We ran MACE-MPA-0 (machine-learned potential) on V6AuSi (space group Pm-3, cubic) (remark: without LO-TO splitting) and found that its highest phonon wavenumber at q = 0 (without LO–TO splitting) is 296 cm^-1.
We ran DFT (PBEsol) on ordered MnP0.5As0.5 (space group Pmn21, orthorhombic) (+3% biaxial strain parallel to (001), zero out-of-plane strain) (remark: doubtful: the average over energy may be far from the value at the Fermi level itself, and can even change the other way) and found that its average DOS within approximately ±0.2 eV of the Fermi level is 0.571 states/eV per atom.
We ran MACE-MPA-0+D3(BJ) (machine-learned potential) on KScTi2O6 (space group P4/mmm, tetragonal) and found that its elastic stiffness c44 is 35.22 GPa, its polycrystalline Poisson's ratio ν (Hill average) is 0.335, its longitudinal wave speed c_L in a polycrystal is 8.345 km s⁻¹, its transverse elastic wave velocity in the polycrystal is 4.153 km s⁻¹ and its Debye temperature from elastic wave velocities is 617.4 K.
We ran MACE-MPA-0 (machine-learned potential) on TaNbSe5 (space group Pm, monoclinic) (remark: without LO-TO splitting) and found that its highest phonon wavenumber at q = 0 (without LO–TO splitting) is 208 cm^-1.